| compound | symmetry | system | method | remark | result |
|---|---|---|---|---|---|
| HgAgSI | P2<sub>1</sub>2<sub>1</sub>2<sub>1</sub> | - | r2SCAN+rVV10 | - | single-axis rms displacement u<sub>rms</sub> (Ag, 298 K) 0.238 Å; single-axis rms displacement u<sub>rms</sub> (Hg, 298 K) 0.186 Å; single-axis rms displacement u<sub>rms</sub> (S, 298 K) 0.171 Å; single-axis rms displacement u<sub>rms</sub> (I, 298 K) 0.173 Å |
| CuAg<sub>2</sub>PO<sub>4</sub> | P1 | - | HSE06 | - | ε<sub>∞</sub> 4.03; refr. index 2.01; birefringence magnitude 0.095; reflectance R (hν < E<sub>g</sub>) 0.112; electronic polarizability 12.2 Å³ per formula unit |
| AlCo<sub>2</sub>O<sub>4</sub> | Imma | - | r2SCAN+U and HSE06 | - | highest polar longitudinal optical phonon frequency 764 cm⁻¹ |
| In<sub>2</sub>Ag<sub>2</sub>SiS<sub>6</sub> | Cc | - | r²SCAN | signs depend on the cell's orientation | electro-optic tensor element r<sub>51</sub> -0.71 pm/V; electro-optic tensor element r<sub>33</sub> 0.08 pm/V; electro-optic tensor element r<sub>62</sub> -0.03 pm/V; electro-optic tensor element r<sub>21</sub> -0.03 pm/V |
| ZrSrGe<sub>2</sub>O<sub>7</sub> | C2 | electrons | r2SCAN + spin-orbit coupling | - | Seebeck coefficient at 900 K and a carrier concentration of 1e+18 cm⁻³ -552 μV/K; Seebeck coefficient at 900 K and a carrier concentration of 1e+19 cm⁻³ -355 μV/K; Seebeck coefficient at 900 K and a carrier concentration of 1e+20 cm⁻³ -172 μV/K; Seebeck coefficient at 900 K and a carrier concentration of 1e+21 cm⁻³ -64 μV/K |
| BaCaMgSb2 | Cmc2_1 | calculated at 600 K | r2SCAN+rVV10 | - | κ<sub>L</sub> 1.1 W m⁻¹ K⁻¹; lattice thermal conductivity κ<sub>l</sub> in the absence of isotopic disorder 1.1 W m⁻¹ K⁻¹; lattice thermal conductivity including grain-boundary scattering (100 nm grains) 0.87 W m⁻¹ K⁻¹; lattice thermal diffusivity 0.86 mm²/s; ρc_v 1.24 MJ/(m³ K); heat-capacity-weighted relative anharmonic linewidth (% of phonon frequency) 3.3 |
| cubic Ca2Sn | Fm-3m | electrons | HSE06 + spin-orbit coupling | - | Seebeck coefficient at 300 K and a carrier concentration of 1e+18 cm⁻³ -464 μV/K; Seebeck coefficient at 300 K and a carrier concentration of 1e+19 cm⁻³ -270 μV/K; Seebeck coefficient at 300 K and a carrier concentration of 1e+20 cm⁻³ -106 μV/K; Seebeck coefficient at 300 K and a carrier concentration of 1e+21 cm⁻³ -30 μV/K |
| Zn<sub>2</sub>TeO<sub>5</sub> | C2/c | - | r²SCAN | - | percent a-axis strain at 1% volumetric strain 0.40; relative change in lattice constant b (%) for a volume expansion of 1% 0.41; Δc/c (%) per 1% ΔV/V 0.29 |
| Ba3MgRu2O9 | P-3m1 | at 300 K | r²SCAN | - | κ<sub>L</sub> along a in a single 100 nm grain 4.3 W m⁻¹ K⁻¹; lattice thermal conductivity along the b axis within a single 100 nm grain 4.3 W m⁻¹ K⁻¹; single-grain lattice thermal conductivity κ<sub>l</sub> (c axis, 100 nm grain) 4.0 W m⁻¹ K⁻¹ |
| YbGa2 | P63/mmc | holes | r2SCAN + spin-orbit coupling | The undoped crystal's own electrons and holes change the coefficient by 10 μV/K or more up to 10²¹ per cm³ at 300 K, up to 10²¹ at 600 K and up to 10²¹ at 900 K, and the second set's often at heavier doping and lower temperature too. Those values, of which some even have their sign reversed, hang on the overlap, and on giving electrons and holes the same relaxation time. r2SCAN can close a real gap | Seebeck coefficient at 600 K and a carrier concentration of 1e+18 cm⁻³ -72 μV/K; Seebeck coefficient at 600 K and a carrier concentration of 1e+19 cm⁻³ -72 μV/K; Seebeck coefficient at 600 K and a carrier concentration of 1e+20 cm⁻³ -73 μV/K; Seebeck coefficient at 600 K and a carrier concentration of 1e+21 cm⁻³ -79 μV/K |
| Y<sub>3</sub>ONS<sub>2</sub> | C2/m | holes | r2SCAN + spin-orbit coupling | - | Seebeck coefficient at 300 K and a carrier concentration of 1e+18 cm⁻³ 564 μV/K; Seebeck coefficient at 300 K and a carrier concentration of 1e+19 cm⁻³ 366 μV/K; Seebeck coefficient at 300 K and a carrier concentration of 1e+20 cm⁻³ 175 μV/K; Seebeck coefficient at 300 K and a carrier concentration of 1e+21 cm⁻³ 54 μV/K |
| FeB-type TiSi | Pnma | - | r²SCAN | - | directionally averaged linear thermal expansion coefficient α<sub>L</sub> at 1000 K 9.5 ppm/°C; directionally averaged linear thermal expansion coefficient α<sub>L</sub> at 1300 K 9.7 ppm/°C |